Computed values

Calculations on Ge5Si7 (Pm) with HSE06 yield a calculated largest spacing between adjacent energy levels near the Fermi level of 0.942 eV and a calculated E_gap (HOMO-LUMO) of 0.942 eV.
With HSE06, we obtain for Si at the Ge position in clinopyroxene MgGeO3 (C2/c, monoclinic) (site fraction 1/8) a substitution energy E_sub of -3.4 eV.
Calculations on a neutral As monovacancy (4-fold site) in cesium zinc arsenide (CsZn4As3) (P4/mmm, tetragonal) (32-atom supercell, elemental reference states) with MACE-MPA-0 (machine-learned potential) yield an E_form of 1.5 eV.
Calculations on MgSb2F8 (C2/m, monoclinic) with rVV10 yield a lowest Γ-point phonon frequency excluding acoustic modes (imaginary reported as negative) of 84.25 cm-1.
Calculations on a neutral interstitial Cu atom in Ga3PAsSb (P1, triclinic) (supercell size: 24 atoms) with LDA yield a calculated E_gap (HOMO-LUMO) of 0.000 eV.
With HLE17, we obtain for rubidium calcium bromide (Rb2CaBr4) (C2/m, monoclinic) a calculated minimum direct band gap of 5.275 eV.
With SevenNet-0 (machine-learned potential), we obtain for HfZrTiNi4As4 (Pm, monoclinic) a V/N of 16 Å³ per atom.
With vdW-DF3-opt1, we obtain for Hf substituting for Sc (site 3 of 3) in Sc5AlN6 (P-3m1) (1 in 20) (remark: doubtful: it includes the strain energy of another functional's geometry) a substitution energy E_sub of -0.6 eV.
With vdW-DF2, we obtain for As substituting for Sn in NiAs-type PtSn (P63/mmc) (1 in 24) a substitution energy E_sub of 0.7 eV.
With PET-OMat-S (machine-learned potential), we obtain for intermetallic LiMn2Rh3 (P4/mmm, tetragonal) a V/N of 13 Å³ per atom.
Calculations on a neutral In monovacancy in ordered InP0.5As0.5 (P3m1, trigonal) (36-atom supercell, elemental reference states) with HSE06 (remark: doubtful: it includes the strain energy of another functional's geometry) yield an E_form of 1.6 eV.
With HSE06, we obtain for the (100) facet of intermetallic MgPtIn4 (I4/mcm, tetragonal) (thickness t = 6.9 Å) a workfunction of 4.0 eV.